DFT-PBEsol predicts that TiPd$_{2}$ (I4/mmm, No. 139) (remark: doubtful: it relaxed to a cell whose proportions differ from the given one's by over 8%) has a near-Fermi-level density of states (DOS, window half-width ≈ 0.4 eV) of 0.650 states/eV per atom.
DFT-r2SCAN gives the (100) Co$_{3}$Ni$_{2}$O$_{8}$ surface (C2/m, No. 12) (4.4 Å film) a net spin moment of 0.54 μ_B/atom.
BLYP+D3 predicts that a 2D sheet of InCl$_{3}$ has a conduction band minimum below the vacuum level of 4.54 eV.
rev-vdW-DF2 predicts that Mg$_{3}$Pd$_{12}$Ga (P4/mmm, No. 123) has a near-Fermi-level density of states (DOS, window half-width ≈ 0.4 eV) of 0.830 states/eV per atom.
r2SCAN+D3(BJ) predicts that neutral Na$_{K}$ (20-fold site) in ordered K$_{1.5}$Na$_{0.5}$PO$_{3}$F (P$\bar{3}$m1, No. 164) (28-atom cell, from the pure elements) has a formation energy of 0.40 eV.
DFT-PBEsol gives Li$_{3}$NbO$_{4}$ (Pmn2$_{1}$, No. 31) (remark: without LO-TO splitting) a top zone-centre optical mode of 813 cm^-1.
DFT-r2SCAN gives the (100) LuMn$_{2}$Ge$_{2}$ surface (I4/mmm, No. 139) (3.8 Å film) a net spin moment of 1.58 μ_B/atom.
DFT-r2SCAN gives Hf$_{5}$Se$_{4}$ (I4/m, No. 87) a near-Fermi-level density of states (DOS, window half-width ≈ 0.4 eV) of 0.477 states/eV per atom.
DFT-PBEsol gives the (110) HfZr$_{2}$Zn$_{3}$ surface (P4/mmm, No. 123) (9.3 Å film) a work function φ of 4.21 eV.
rVV10 gives a 2D sheet of ordered SnMoS$_{2.5}$Se$_{1.5}$ (Cm, No. 8) (2 layers) a calculated minimum direct energy gap of 0.196 eV.
DFT-r2SCAN predicts that the (101) surface of V5S4 (I4/m) (8.8 Å film) has a near-Fermi-level density of states (DOS, window half-width ≈ 0.2 eV) of 0.660 states/eV per atom.
SCAN gives KNa2YBrCl5 (P1) (remark: doubtful: it includes the strain energy of another functional's geometry) an E$_{f}$ of -2.31 eV/atom.
HISS gives neutral Va$_{N}$ in Zr$_{6}$NO$_{2}$ (Pnnm, No. 58) (36-atom cell) a near-Fermi-level density of states (DOS, window half-width ≈ 0.4 eV) of 0.325 states/eV per atom.
DFT-PBEsol gives In_Pd in UPd2Si2 (Fmmm, no. 69) (1 in 12) a cell parameter a of 5.688 Å, a unit-cell parameter b of 5.681 Å, a unit cell dimension c of 10.32 Å, a ⟨d⟩ from the doped site to its 4 NNs of 2.615 Å and a volumetric strain based on volume per atom of 1.723 %.
DFT (LDA) gives neutral O$_{i}$ in Ca$_{2}$RhPt$_{3}$ (R$\bar{3}$m, No. 166) (24-atom cell, from the pure elements) (remark: doubtful: it includes the strain energy of another functional's geometry) a formation energy of -1.51 eV.
HSE12s predicts that the (11$\bar{2}$0) NbInS$_{2}$ surface (P$\bar{6}$m2, No. 187) (8.2 Å film) has a calculated bandgap energy of 0.00 eV.